Formula  Space group  Case  Functional  Remark  Result
Pt2MnGa  Fm-3m  on the lattice of Co2MnGa  PBE  -  electronic density of states near the Fermi level (within about 0.2 eV) 0.619 states/eV per atom; mean magnitude of the group velocity on the Fermi surface 4.354 10⁵ m/s; spin polarization ratio near the Fermi energy -37.75 %; maximum atom-resolved spin moment 3.095 μ_B
NiCuAl  P3m1  -  PBEsol  -  E_f -0.23 eV/atom
In3NAsSb  P3m1  -0.8% biaxial strain in the (0001) plane  PBEsol  -  a 4.073 Å; length of lattice vector c 20.97 Å; ρ_calc 6.119 g/cm3; mean nearest-neighbor separation 2.443 Å; shortest center-to-vertex distance in the Sb coordination polyhedron 2.722 Å; maximum distance from Sb to its first-shell neighbors 2.897 Å
Ge5C7  Cm  -  LDA  -  electronic density of states near the Fermi level (within about 0.4 eV) 0.179 states/eV per atom
CoPd2Ni3  Amm2  -3.6% biaxial strain in the (001) plane  PBE  -  electronic density of states near the Fermi level (within about 0.2 eV) 1.331 states/eV per atom; spin polarization ratio near the Fermi energy -74.61 %; maximum atom-resolved spin moment 1.874 μ_B; mean biaxial stress (tension positive) -8.900 GPa
Mg4ZnO5  R-3m  -1.5% uniaxial strain along [0001]  rigid-ion Morse (force field)  -  mean atomic volume 9.4 A^3/atom
Ni5Ge3  C2/c  -2% biaxial strain in the (100) plane  PBEsol  -  maximum distance from Ge to its first-shell neighbors 2.628 Å; strain perpendicular to the (100) plane 2.069 %
GaSb3N4  P-43m  -  LDA  -  mean atomic volume 16.5 A^3/atom
Cu2InGaO4  P-3m1  -  PBE  -  lowest q = 0 optical phonon frequency ν_opt (minus sign if imaginary) 47.35 cm⁻¹
BaCaSi4  P-3m1  -  r2SCAN+rVV10  -  mean atomic volume 23.1 A^3/atom
delta′-NbN  -  +3% biaxial strain in the (0001) plane  r²SCAN  without LO-TO splitting  highest Γ-point phonon frequency 636 cm⁻¹
face-centered cubic Ru  -  -  LDA  -  electronic density of states near the Fermi level (within about 0.2 eV) 1.045 states/eV per atom; mean magnitude of the group velocity on the Fermi surface 6.985 10⁵ m/s